Calculated properties

Task: estimate the DFT-r2SCAN result for CrFeRh2 (Pmmm).
Answer: energy above hull 35 meV/atom

Q: What does DFT-r2SCAN give for TiWMn2 (P4/mmm)?
A: The energy above hull is 53 meV/atom.

Q: What does r2SCAN+rVV10 give for monoclinic Cs3AcNp2Te6 (C2/m)?
A: The energy above hull is 6 meV/atom.

Task: estimate the DFT-r2SCAN result for orthorhombic La3PdGe3 (Imm2).
Answer: energy above hull 42 meV/atom, cohesive energy 4.88 eV/atom, states at Fermi level 0.45 per eV per atom and unenhanced Sommerfeld coefficient 7.42 mJ/(mol K²)

Q: What does DFT-r2SCAN give for tetragonal Ca5Si2P (I4/mcm)?
A: The energy above hull is 30 meV/atom and the cohesive energy is 3.66 eV/atom.

Task: estimate the r2SCAN+rVV10 result for monoclinic Cs8I3Br4 (C2/m).
Answer: energy above hull 63 meV/atom, cohesive energy 2.86 eV/atom, density 3.54 g/cm³ and formation energy with spin-orbit coupling -1.751 eV/atom

Q: What does DFT-r2SCAN give for tetragonal Cr3FeRh4 (I4/mmm)?
A: The energy above hull is 7 meV/atom.

Task: estimate the r2SCAN+rVV10 result for monoclinic Cs3NpSb2Te6 (C2/m).
Answer: energy above hull 21 meV/atom